crystal  space group  case  functional  remark  result
Mo₅CuAl₄  P4/mmm, tetragonal  on the lattice of Ti5CuAl4  r²SCAN  -  average nearest-neighbor distance 2.777 Å; Mo-site bond length averaged over the 12 nearest neighbours 2.808 Å
Rb2Na2Pb4SbAs3  Cm  +2% biaxial strain in the (001) plane, other dimensions held  HSE06  -  average nearest-neighbor distance 2.976 Å; shortest bond length from Pb to its first coordination sphere 2.811 Å; longest Pb–X distance (X = first-shell neighbor) 3.000 Å
Rh2O3(II)-type diiron trioxide  -  -2.25% biaxial strain in the (100) plane, other dimensions held  r²SCAN  -  average nearest-neighbor distance 1.949 Å; shortest bond length from Fe to its first coordination sphere 1.949 Å; longest Fe–X distance (X = first-shell neighbor) 2.173 Å
spinel nickel orthogermanate  -  +3% uniaxial strain along [110], other dimensions held  HSE06  -  average nearest-neighbor distance 1.868 Å; shortest bond length from Ge to its first coordination sphere 1.785 Å; longest Ge–X distance (X = first-shell neighbor) 1.791 Å
Ti₆AlGaN₂  Amm2, orthorhombic  on the lattice of Zr6AlGaN2  r²SCAN  -  average nearest-neighbor distance 2.345 Å; Ti-site bond length averaged over the 2 nearest neighbours 2.201 Å
tetragonal SrTiO3  I4/mcm  +1.5% biaxial strain in the (110) plane, other dimensions held  HSE06  -  average nearest-neighbor distance 2.117 Å; shortest bond length from O to its first coordination sphere 1.949 Å; longest O–X distance (X = first-shell neighbor) 1.979 Å
BeSc₂SiN₄  I-42m, tetragonal  on the lattice of BeAl2SiN4  r²SCAN  -  average nearest-neighbor distance 1.770 Å; Sc-site bond length averaged over the 4 nearest neighbours 1.958 Å
RuPd5  C2/m  +1.6% uniaxial strain along [100], other dimensions held  r²SCAN  -  average nearest-neighbor distance 2.722 Å; shortest bond length from Pd to its first coordination sphere 2.682 Å; longest Pd–X distance (X = first-shell neighbor) 2.816 Å
Ni₄Cu₅Sn₃  P3m1, trigonal  on the lattice of Ni4Cu5Al3  r²SCAN  -  average nearest-neighbor distance 2.450 Å; Sn-site bond length averaged over the 8 nearest neighbours 2.467 Å
TaNi₇  I4/mmm, tetragonal  on the lattice of TaPd7  PBEsol  -  average nearest-neighbor distance 2.696 Å; Ni-site bond length averaged over the 12 nearest neighbours 2.761 Å
Cr₃Ru₅  Cmmm, orthorhombic  on the lattice of Cr3Ni5  PBEsol  -  average nearest-neighbor distance 2.437 Å; Ru-site bond length averaged over the 12 nearest neighbours 2.483 Å
BaCaTi₂O₆  Amm2, orthorhombic  +3% biaxial strain in the (010) plane, other dimensions held  r²SCAN  -  average nearest-neighbor distance 2.033 Å; shortest bond length from Ca to its first coordination sphere 2.389 Å; longest Ca–X distance (X = first-shell neighbor) 3.051 Å
Hf₂Ni₂Au  P4/mbm, tetragonal  -3% biaxial strain in the (100) plane, other dimensions held  r²SCAN  -  average nearest-neighbor distance 2.513 Å; shortest bond length from Au to its first coordination sphere 2.676 Å; longest Au–X distance (X = first-shell neighbor) 3.169 Å
Ca₂Li₄Zn₃Ga  P-4m2, tetragonal  on the lattice of Ca2Au4Zn3Ga  r²SCAN  -  average nearest-neighbor distance 2.703 Å; average Li-site bond length (first coordination sphere) 2.601 Å
Nb₄W₂Ta₃  P-3m1, trigonal  on the lattice of Nb4W2Mo3  r²SCAN  -  average nearest-neighbor distance 2.777 Å
Ba₂Pt  R-3m, rhombohedral  -  PBEsol  doubtful  average nearest-neighbor distance 3.075 Å
Cs2AuRhF6  Fm-3m  on the lattice of Cs2AgRhF6  HSE06  -  average nearest-neighbor distance 2.276 Å; Au-site bond length averaged over the 6 nearest neighbours 2.478 Å
In4Al2PSb5  P3m1  on the lattice of Ga4Al2PSb5  r²SCAN  -  average nearest-neighbor distance 2.587 Å; In-site bond length averaged over the 4 nearest neighbours 2.661 Å
Cu2SnSb  P-6m2  on the lattice of Ni2SnSb  r²SCAN  -  average nearest-neighbor distance 2.565 Å; Cu-site bond length averaged over the 8 nearest neighbours 2.585 Å
Y₂CoMnCSi₂  Cm, monoclinic  -3% uniaxial strain along [001], other dimensions held  r²SCAN  -  average nearest-neighbor distance 2.133 Å; shortest bond length from Co to its first coordination sphere 1.822 Å; longest Co–X distance (X = first-shell neighbor) 1.822 Å
Gd3Co2Zn  P4/mmm  on the lattice of Lu3Co2Zn  PBEsol  -  average nearest-neighbor distance 2.813 Å; average Gd-site bond length (first coordination sphere) 3.001 Å
Ti₂WP₂  P4/mbm, tetragonal  on the lattice of Ti2WB2  PBEsol  -  average nearest-neighbor distance 2.286 Å; average P-site bond length (first coordination sphere) 2.217 Å
YGa3  Pm-3m  -3% biaxial strain in the (001) plane, other dimensions held  r²SCAN  -  average nearest-neighbor distance 2.912 Å; shortest bond length from Ga to its first coordination sphere 2.912 Å; longest Ga–X distance (X = first-shell neighbor) 2.957 Å
LiFeHfSnO6  R3  on the lattice of LiFeHfTiO6  HSE06  -  average nearest-neighbor distance 1.986 Å; Sn-site bond length averaged over the 3 nearest neighbours 1.995 Å